DFT results

| formula | case | theory | remark | result |
|---|---|---|---|---|
| N on O's site in amorphous In-Ga-Zn oxide (In:Ga:Zn = 2:2:1) | mean over sites | HSE06 (relaxed in HSE06) | a learned potential made the glass; not checked against measurements, and a related check on crystals missed | U_eff 0.17 eV |
| peroxide defect (q = +2) formed by hole self-trapping in amorphous In-Ga oxide with In:Ga = 2:1 | localized within a few Å of a VBM O site, initial d(O–In) = 2.14, 2.19, 2.20, 2.27 Å | hybrid DFT (HSE06) | a learned potential made the glass; not checked against measurements, and a related check on crystals missed; a single hole may be bound too weakly; one site in one model | U_eff -0.77 eV |
| an interstitial O2 molecule in amorphous Ga-Zn oxide (Ga:Zn = 1:1) | at a site beside a void where it rests at charge 0 as a triplet O2 molecule, with O bonded to no metal, and O bonded to no metal | DFT (r2SCAN) | a learned potential made the glass; not checked against measurements, and a related check on crystals missed; one site in one model | U_eff 0.11 eV |
| substitutional N on the O site in amorphous In-Ga-O (In:Ga = 1:2) | O site originally coordinated by two Ga at 1.81 and 1.86 Å and one In at 2.06 Å | hybrid DFT (HSE06) | a learned potential made the glass; not checked against measurements, and a related check on crystals missed; a single hole may be bound too weakly; one site in one model | U_eff 0.51 eV |
| peroxide defect formed by hole self-trapping (charge state +2) in amorphous In-Ga-Zn-O (In:Ga:Zn = 2:3:1) | on atoms within a few Å of an O site at the top of the valence band, originally bonded to Ga at 1.79 Å, In at 2.06 Å | DD-PBE0 | a learned potential made the glass; not checked against measurements, and a related check on crystals missed; a single hole may be bound too weakly; one site in one model; includes a lasting rearrangement of the glass | U_eff -0.93 eV |
| substitutional N on the O site in amorphous In-Ga-O (In:Ga = 3:1) | O site originally coordinated by four In atoms at 2.13, 2.21, 2.31 and 2.64 Å | DD-PBE0 | a learned potential made the glass; not checked against measurements, and a related check on crystals missed; a single hole may be bound too weakly; one site in one model | U_eff 0.59 eV |
| an N vacancy near the interface of Si3N4 on Si(001) | 0.2 Å into the amorphous Si3N4 from interface 2, at a site bonded to 3 Si | hybrid DFT (HSE06) | one site in one model; a nearby site is lower; a lower state of another sort isn't counted; this method missed its lab check | Hubbard U of the defect level, U_eff, with q = +2 as the middle charge state -0.08 eV; Hubbard U of the defect level, U_eff, with q = +1 as the middle charge state 0.64 eV; Hubbard U of the defect level, U_eff, with q = 0 as the middle charge state 0.08 eV |
| interstitial oxygen in amorphous indium gallium zinc oxide (In:Ga:Zn = 4:2:3) | at a site where it rests at charge 0 as a peroxide ion, with O bonded to Ga at 1.96 Å, In at 2.19 Å, and O bonded to In at 2.09 Å, Zn at 2.19 Å, In at 2.64 Å | hybrid DFT (HSE06) | a learned potential made the glass; not checked against measurements, and a related check on crystals missed; a single hole may be bound too weakly; one site in one model; includes a lasting rearrangement of the glass | U_eff -0.05 eV |
| a Ge dangling bond (backed by three O) near the interface of GeO2 on Ge(001) | 3.6 Å into the amorphous GeO2 from interface 2 | HISS | one site in one model; not converged with the cell's size; the same calculation in HSE06 missed its lab check | Hubbard U of the defect level, U_eff, with q = 0 as the middle charge state 0.77 eV |
| interstitial O in non-crystalline Ga₂O₃ | where at net charge 0 the defect is a peroxide dumbbell, its two O ends bound to Ga at 1.95/2.01 Å and 2.02/2.13 Å respectively | HSE06 (relaxed in HSE06) | a learned potential made the glass; not checked against measurements, and a related check on crystals missed; one site in one model | U_eff -1.05 eV |
| H_i near the a-Al₂O₃/a-InGa₃Zn₂O₈ interface | 0.6 Å from interface 1 in a-InGa₃Zn₂O₈, bonded to 1 O for q = +1 and to 1 Zn for q = -1 | HISS | one site in one model; the same calculation in HSE06 missed its lab check | Hubbard U of the defect level, U_eff, with q = 0 as the middle charge state -3.96 eV |
| near-interface H interstitial in SiO₂/Si(110) | 7.5 Å into the Si from interface 2, bonded to 2 Si at charge +1, bonded to 1 Si at charge -1 | hybrid DFT (HSE06) | one site in one model; this method missed its lab check | Hubbard U of the defect level, U_eff, with q = 0 as the middle charge state -0.36 eV |
| O vacancy near the interface of Hf₀.₅Zr₀.₅O₂/SiO₂ on Si(001) | site bound to 2 Si in amorphous SiO₂, 2.2 Å from interface 1, where SiO₂ meets the upper (001) face of silicon | TASK | one site in one model; not converged with the cell's size; the same calculation in HSE06 missed its lab check | Hubbard U of the defect level, U_eff, with q = +1 as the middle charge state 1.12 eV |
| O vacancy near the interface of HfO₂/SiO₂ on Si(001) | in the a-HfO₂ film, 4.5 Å past its first interface with SiO₂ (interface 2 of the stack), site's bonded neighbours: 3 Hf | DFT (r2SCAN) | one site in one model; a nearby site is lower; a lower state of another sort isn't counted; not converged with the cell's size; a lower structure may be missing; the same calculation in HSE06 missed its lab check | Hubbard U of the defect level, U_eff, with q = +1 as the middle charge state -0.86 eV |
| H interstitial at the a-SiO₂/a-InGaZnO₄ interface, structural model 2 | 0.4 Å from interface 2 in a-SiO₂, bonded to 1 O for q = +1 and to 1 Zn for q = -1 | DFT (r2SCAN) | one site in one model; the H stays a proton, with its electrons on the stack's own atoms; its depth differs with its charge; the same calculation in HSE06 missed its lab check | Hubbard U of the defect level, U_eff, with q = 0 as the middle charge state -2.24 eV |
| threefold-coordinated Ge with two Si and one Ge neighbours and an unpaired dangling bond, near SiO₂ on relaxed Si₀.₅Ge₀.₅(001) | within Si₀.₅Ge₀.₅, 1.4 Å from interface no. 1 | DFT (r2SCAN) | one site in one model; the same calculation in HSE06 failed its lab check on Si and SiC | Hubbard U of the defect level, U_eff, with q = 0 as the middle charge state 0.59 eV |